Calculated properties

At the r²SCAN level, HfMoGe (Pnma, orthorhombic) shows a 4p orbital population per Ge atom (occupied states) of 3.0 and a mean energy of the filled germanium 4p states measured from the Fermi level of -3.90 eV.
At the r²SCAN level, MnPd₂Cu (I4/mmm, tetragonal) shows a 3d orbital population per Mn atom (occupied states) of 5.4, a mean energy of the filled manganese 3d states measured from the Fermi level of -3.03 eV, a 4d orbital population per Pd atom (occupied states) of 9.5, a mean energy of the filled palladium 4d states measured from the Fermi level of -2.89 eV, a 3d orbital population per Cu atom (occupied states) of 9.8 and a mean energy of the filled copper 3d states measured from the Fermi level of -2.24 eV.
According to r²SCAN, LaAuAl4Ge2 (R-3m) has a 5d orbital population per La atom (occupied states) of 2.1, a mean energy of the filled lanthanum 5d states measured from the Fermi level of -2.85 eV, a 4f orbital population per La atom (occupied states) of 0.2, a mean energy of the filled lanthanum 4f states measured from the Fermi level of -1.93 eV, a 5d orbital population per Au atom (occupied states) of 9.5 and a mean energy of the filled gold 5d states measured from the Fermi level of -6.80 eV.
At the r²SCAN level, Li₄OsH₆ (R3̄c, rhombohedral) shows a 5d orbital population per Os atom (occupied states) of 7.6, a centre of gravity of the occupied Os 5d states with respect to the top of the valence band of -1.07 eV, a 1s orbital population per H atom (occupied states) of 1.3 and a centre of gravity of the occupied H 1s states with respect to the top of the valence band of -3.36 eV.
According to r²SCAN, LaZn₂Sn₂ (I4/mmm, tetragonal) has a 5d orbital population per La atom (occupied states) of 2.3, a mean energy of the filled lanthanum 5d states measured from the Fermi level of -2.72 eV, a 4f orbital population per La atom (occupied states) of 0.2, a mean energy of the filled lanthanum 4f states measured from the Fermi level of -1.31 eV, a 3d orbital population per Zn atom (occupied states) of 10 and a mean energy of the filled zinc 3d states measured from the Fermi level of -8.00 eV.
According to r²SCAN, Ce₂Fe₁₇C₃ (R3̄m, rhombohedral) has a 5d orbital population per Ce atom (occupied states) of 2.7, a mean energy of the filled cerium 5d states measured from the Fermi level of -2.83 eV, a 4f orbital population per Ce atom (occupied states) of 1.0, a mean energy of the filled cerium 4f states measured from the Fermi level of -0.75 eV, a 3d orbital population per Fe atom (occupied states) of 6.7 and a mean energy of the filled iron 3d states measured from the Fermi level of -2.63 eV.
At the r²SCAN level, Zr₂Al (Cmcm, orthorhombic) shows a 4d orbital population per Zr atom (occupied states) of 3.1, a mean energy of the filled zirconium 4d states measured from the Fermi level of -1.55 eV, a 3p orbital population per Al atom (occupied states) of 2.3 and a mean energy of the filled aluminum 3p states measured from the Fermi level of -2.27 eV.
At the r2SCAN+rVV10 level, Na₂Ag₂ThSe₄ (C2/m, monoclinic) shows a 4d orbital population per Ag atom (occupied states) of 9.8, a centre of gravity of the occupied Ag 4d states with respect to the top of the valence band of -3.93 eV, a 6d orbital population per Th atom (occupied states) of 2.4, a 5f orbital population per Th atom (occupied states) of 0.6, a centre of gravity of the occupied Th 5f states with respect to the top of the valence band of -1.44 eV and a 4p orbital population per Se atom (occupied states) of 4.8.
At the r²SCAN level, La₂GaAl (P2₁/m, monoclinic) shows a 4p orbital population per Ga atom (occupied states) of 2.3, a mean energy of the filled gallium 4p states measured from the Fermi level of -1.46 eV, a 3p orbital population per Al atom (occupied states) of 2.1 and a mean energy of the filled aluminum 3p states measured from the Fermi level of -1.45 eV.
According to r²SCAN, Ti4ZnC2Bi (P-6m2) has a 6s orbital population per Bi atom (occupied states) of 1.7, a mean energy of the filled bismuth 6s states measured from the Fermi level of -12.03 eV and a 6p orbital population per Bi atom (occupied states) of 3.5.
According to r²SCAN, KZr₂(AsO₄)₃ (R3̄c, rhombohedral) has a 3p orbital population per K atom (occupied states) of 6.0, a centre of gravity of the occupied K 3p states with respect to the top of the valence band of -10.97 eV, a 4d orbital population per Zr atom (occupied states) of 1.7, a centre of gravity of the occupied Zr 4d states with respect to the top of the valence band of -3.30 eV, a 4s orbital population per As atom (occupied states) of 0.5 and a centre of gravity of the occupied As 4s states with respect to the top of the valence band of -8.25 eV.
According to r²SCAN, NiMnS₄ (Imma, orthorhombic) has a 3d orbital population per Ni atom (occupied states) of 8.4, a mean energy of the filled nickel 3d states measured from the Fermi level of -3.19 eV, a 3d orbital population per Mn atom (occupied states) of 5.2, a mean energy of the filled manganese 3d states measured from the Fermi level of -3.60 eV, a 3p orbital population per S atom (occupied states) of 4.5 and a mean energy of the filled sulfur 3p states measured from the Fermi level of -3.42 eV.